Calculated properties

bare α-Al2O3(1-102), C atom (bonded to H, N and C; one of 2 alike) of intact adsorbed pyridine, coverage 0.82 per nm²; r²SCAN ΔSCF on r²SCAN+rVV10 geometries (remark: not checked against measurements); initial-state part of the C 1s shift (relative to C bonded to H, N and C in gaseous pyridine) 1.38 eV
(111) surface of TiN with a full oxygen overlayer where the next nitrogen layer would lie and hydrogen on every third oxygen atom, C atom (in C4H8O; bonded to 2 H and 2 C; one of 2 alike) of reacted butanal (turned into C4H9O2 (with OH from the slab, on Ti)), adsorption density 1.08 nm⁻²; r²SCAN ΔSCF on r²SCAN+rVV10 geometries (remark: not checked against measurements; an idealized termination; other products may be lower); initial-state part of the C 1s shift (relative to C bonded to 2 H and 2 C in gaseous butanal, a mean over 2 such atoms, after adding the adsorbate-free surface's work function) -1.02 eV
bare Cu(100), C atom (in C6H18N3Ti; bonded to 3 H and N; one of 6 alike) of the adsorbed product of the step Ti(NMe2)4 → Ti(NMe2)3* + NMe2*, coverage 0.99 per nm²; r²SCAN ΔSCF on r²SCAN+rVV10 geometries (remark: not checked against measurements; the product may have lower forms); initial-state part of the C 1s shift (relative to C bonded to 3 H and N in gaseous Ti(NMe2)4, a mean over 8 such atoms, after adding the adsorbate-free surface's work function) 1.50 eV